HSE06 on r2SCAN+rVV10 geometries run on a free-standing (100) film of 7 cation layers cut from polar orthorhombic (Pca21) ZrO2, polar axis c, bare (remark: this method missed its lab check; the k-mesh can miss a band edge) finished: IP (bulk VBM, average of both sides) = 8.54 eV
one-shot HSE06 on r2SCAN+rVV10 orbitals and geometries run on a free-standing (010) film of 3 cation layers cut from polar orthorhombic (Pca21) HfO2, polar axis c, bare (remark: this method missed its lab check; it may have no barrier to the lower form; only metastable; the k-mesh can miss a band edge) finished: ionization energy from the bulk VBM at the surface with the higher vacuum level = 8.89 eV, ionisation energy I from bulk E_v at the face with lower E_vac = 8.66 eV
HSE06 on r2SCAN+rVV10 geometries run on slab model of the orthorhombic Pca21 Hf0.5Zr0.5O2 (011) surface (free-standing, 4 cation layers), c-axis polarization, alternating hafnium and zirconium planes, uncovered surfaces (remark: this method missed its lab check; it may have no barrier to the lower form; only metastable; the k-mesh can miss a band edge) finished: ionisation energy from the bulk band edge (polarisation's positive face) = 6.95 eV, bulk-referenced IP on the negative side of the polarization = 7.49 eV